SiH2(NHtBu)2 adsorbed on W(110), with half a layer of O in threefold hollows (2×1), coverage 0.59 per nm², reacted: split into SiC8H21N2 (on O) and H (on W), 1 Si-H bond opened | vdW-DF2 (remark: not checked against measurements; other products may be lower) | energy of reactive adsorption from the gas phase, negative for exothermic adsorption -1.46 eV
SiH$_2$Cl$_2$ on pristine rutile-type GeO$_2$(110), coverage 0.93 per nm², reacted: split into SiHCl2 (on O) and H (on O), 1 Si-H bond opened | RPBE-D3//r²SCAN+rVV10 (remark: not checked against measurements; electrons probably enter the slab's conduction band, so it's sensitive to the cell and method; depends on the slab's thickness; other products may be lower) | energy of reactive adsorption from the gas phase, negative for exothermic adsorption -1.38 eV
Cl$_2$ adsorption on clean Ia-3 In$_2$O$_3$(111), coverage 0.56 per nm², reacted: split into Cl (on O) and Cl (on In), 1 Cl-Cl bond opened | rev-vdW-DF2//r²SCAN+rVV10 (remark: not checked against measurements; other products may be lower) | energy of reactive adsorption from the gas phase, negative for exothermic adsorption -1.69 eV
SiH$_2$Cl$_2$ on an initially clean (110) surface of GaSb, coverage 0.63 per nm², reacted: split into SiH2Cl (on Sb) and Cl (on Ga), 1 Si-Cl bond opened | HSE06-D3//r²SCAN+rVV10 (remark: the same calculation in r2SCAN+rVV10 missed its lab check; other products may be lower) | energy of reactive adsorption from the gas phase, negative for exothermic adsorption -1.22 eV